Computed values

When SrPd4O8 (R-3m) (lattice fixed to that of SrNi4O8) is calculated with PBEsol+DMFT (remark: doubtful: a control may not isolate what it is meant to, or may not be quite as described), the largest screened d-shell local moment in the paramagnetic phase is 0.439 Bohr magnetons.

When HfTa4 (Fmmm) (lattice fixed to that of TiTa4) is calculated with r2SCAN meta-GGA, the calculated band gap E_g is 0.00 eV.

We ran PET-OMat-S+D3(BJ) (machine-learned potential) on C2N2 (Pbca) ((001) plane strained biaxially by -1%) and found that its elastic strain energy is 0.167 meV/atom and its mean in-plane normal stress in the tension-positive convention is -0.134 GPa.

We ran r2SCAN meta-GGA on Nb3Pt (Pm-3n) (lattice fixed to that of Hf3Pt) and found that its nearest-neighbor distance averaged over all atoms is 2.769 Å and its average Nb-site bond length (14 nearest neighbors) is 3.126 Å.

We ran r2SCAN meta-GGA on Ga5Al2Sb7 (I-4m2) (under uniaxial strain of -1.2% in the [001] direction) and found that its calculated band gap E_g is 0.69 eV.

We ran HSE06 hybrid DFT on Mg2GdPd (I4/mmm) and found that its near-Fermi-level density of states (DOS, window half-width ≈ 0.4 eV) is 0.416 states/eV per atom, its G_H is 7.67 GPa, its VRH-averaged elastic modulus E is 22.06 GPa, its maximum zone-centre vibrational frequency of the computational cell is 257.4 cm^-1, its maximum atom-resolved spin moment is 7.443 Bohr magnetons and its Poisson's ratio from the Hill-averaged bulk and shear moduli is 0.438.

We ran MACE-MPA-0 (machine-learned potential) on Sc3Sb2Te (P6_3/mmc) (under uniaxial strain of +2% in the [1-100] direction) and found that its V/N is 25.9 A^3/atom.

When Cs2NaYbI6 (Fm-3m) is calculated with r2SCAN+rVV10, the m_e* is 0.85 m0.